DFT results

orthorhombic Ba2TaVN6 (Amm2) | r2SCAN | Γ-point frequency of the computational cell's topmost phonon branch 1169 cm^-1
InAlGa2P4 (Pmm2) | r2SCAN | Γ-point frequency of the computational cell's topmost phonon branch 447.0 cm^-1 | ΔH_mix relative to InGa3P4 (Pmm2) and InAl3P4 (Pmm2) 3.458 meV per atom
monoclinic ordered Mg0.25Cd0.5Zn0.25Se (Cm) | HSE06 | Γ-point frequency of the computational cell's topmost phonon branch 287.5 cm^-1 | ΔH_mix relative to Cd3ZnSe4 (Cm) and Mg3ZnSe4 (Cm) 4.169 meV per atom
LiIrNiGa (Imm2) | PET-OMat-S (machine-learned potential) | Γ-point frequency of the computational cell's topmost phonon branch 459.7 cm^-1
orthorhombic ordered Mg0.5Hg0.5Te0.5Se0.5 (Pmm2) | B3LYP+SOC | Γ-point frequency of the computational cell's topmost phonon branch 251.0 cm^-1 | ΔH_mix relative to MgHgTe2 (P-4m2) and MgHgSe2 (P-4m2) 14.59 meV per atom
tetragonal LaMn2AlGaC (P4mm) | r2SCAN | Γ-point frequency of the computational cell's topmost phonon branch 491.2 cm^-1
monoclinic Pb3SnSe3S (Cm) | r2SCAN | Γ-point frequency of the computational cell's topmost phonon branch 177.5 cm^-1 | ΔH_mix relative to Pb3SnS4 (C2/m) and Pb3SnSe4 (C2/m) 3.551 meV per atom
monoclinic Cs2SrSn2Se2S2 (C2/m) | r2SCAN | Γ-point frequency of the computational cell's topmost phonon branch 282.7 cm^-1
orthorhombic Cs2MgI3Cl (Immm) | PBEsol+D3(BJ) | Γ-point frequency of the computational cell's topmost phonon branch 274.8 cm^-1 | ΔH_mix relative to Cs2MgCl4 (I4/mmm) and Cs2MgI4 (I4/mmm) -5.104 meV per atom
triclinic ordered In0.5Ga1.5SSe2 (P1) | HSE06 | Γ-point frequency of the computational cell's topmost phonon branch 390.6 cm^-1 | ΔH_mix relative to Ga2SSe2 (Imm2) and In2SSe2 (Imm2) 3.656 meV per atom
orthorhombic MgZnSiO4 (Cmc2_1) | HSE06 | Γ-point frequency of the computational cell's topmost phonon branch 866.5 cm^-1
monoclinic RbK2Cu3Cl6 (C2/m) | r2SCAN | Γ-point frequency of the computational cell's topmost phonon branch 413.5 cm^-1 | ΔH_mix relative to KCuCl2 (R-3m) and RbCuCl2 (R-3m) 0.460 meV per atom
tetragonal CdSiN2 (I-42d) | PBEsol | Γ-point frequency of the computational cell's topmost phonon branch 894.9 cm^-1
triclinic GePb3SiC4Sn (P1) | r2SCAN | Γ-point frequency of the computational cell's topmost phonon branch 698.1 cm^-1 | ΔH_mix relative to GeSi4C4Sn (I-4) and GePb4C4Sn (I-4) 16.66 meV per atom
orthorhombic Sr2CuAgF8 (Fmmm) | r2SCAN | Γ-point frequency of the computational cell's topmost phonon branch 474.7 cm^-1
monoclinic HfRuI4Br2 (C2/m) | r²SCAN+D3(BJ) | Γ-point frequency of the computational cell's topmost phonon branch 232.8 cm^-1
orthorhombic MnFePt2Ni4 (C222) | HSE06 (remark: doubtful: the run may have ended in a false, metastable or unconverged electronic or spin state) | Γ-point frequency of the computational cell's topmost phonon branch 348.7 cm^-1
orthorhombic Si2CGe (Fmm2) | r2SCAN (remark: doubtful: differences from other cells or methods may come from unequal k-meshes, smearings or other settings) | Γ-point frequency of the computational cell's topmost phonon branch 691.7 cm^-1
AlCl3 (R-3c) | PBEsol | Γ-point frequency of the computational cell's topmost phonon branch 365.8 cm^-1
Bi2AlGaO6 (Cm) | SevenNet-0 (machine-learned potential) | Γ-point frequency of the computational cell's topmost phonon branch 703.6 cm^-1
triclinic ordered MgSb0.25As1.75 (P1) | r2SCAN | Γ-point frequency of the computational cell's topmost phonon branch 310.9 cm^-1 | ΔH_mix relative to MgSb2 (Pna21) and MgAs2 (Pna21) 9.815 meV per atom
tetragonal LiCuInGaTe4 (I-4) | HSE06 | Γ-point frequency of the computational cell's topmost phonon branch 353.6 cm^-1 | ΔH_mix relative to Cu2InGaTe4 (I-4) and Li2InGaTe4 (I-4) 8.025 meV per atom
cubic In8Bi7P (F-43m) | PET-OMat-S (machine-learned potential) | Γ-point frequency of the computational cell's topmost phonon branch 228.6 cm^-1 | ΔH_mix relative to InP (F-43m) and InBi (F-43m) 27.38 meV per atom
monoclinic SnSi2Ge4C (Pm) | HSE06 | Γ-point frequency of the computational cell's topmost phonon branch 644.4 cm^-1 | ΔH_mix relative to SnSi6C (Pm) and SnGe6C (Pm) 29.01 meV per atom
orthorhombic ordered HgTe0.5Se0.5 (Pmn2_1) | PET-OMat-S+D3(BJ) (machine-learned potential) | Γ-point frequency of the computational cell's topmost phonon branch 163.7 cm^-1 | ΔH_mix relative to HgSe (Pnma) and HgTe (Pnma) 8.771 meV per atom
trigonal GaBNAs (P3m1) | PET-OMat-S (machine-learned potential) | Γ-point frequency of the computational cell's topmost phonon branch 854.5 cm^-1
monoclinic Sr2SbAsH2 (Pm) | r2SCAN | Γ-point frequency of the computational cell's topmost phonon branch 1972 cm^-1 | ΔH_mix relative to SrAsH (P21/m) and SrSbH (P21/m) 20.33 meV per atom
orthorhombic ordered Zn0.25Mg0.75Se0.25Te0.25S0.5 (Pmm2) | r²SCAN+D4 | Γ-point frequency of the computational cell's topmost phonon branch 334.9 cm^-1 | ΔH_mix relative to ZnMg3SeTe3 (Pmm2) and ZnMg3SeS3 (Pmm2) 39.13 meV per atom
monoclinic Ga2SeS2 (Cm) | PET-MAD-S 1.6 (machine-learned potential) | Γ-point frequency of the computational cell's topmost phonon branch 417.2 cm^-1 | ΔH_mix relative to Ga2S3 (Cm) and Ga2Se3 (Cm) 4.705 meV per atom
trigonal Sr3OS2 (P-3m1) | r2SCAN | Γ-point frequency of the computational cell's topmost phonon branch 337.0 cm^-1
triclinic ordered SnSSe0.5Te0.5 (P1) | r²SCAN+D3(BJ) | Γ-point frequency of the computational cell's topmost phonon branch 301.8 cm^-1
triclinic AgAuN4Te2 (P-1) | r²SCAN+D3(BJ) | Γ-point frequency of the computational cell's topmost phonon branch 2401 cm^-1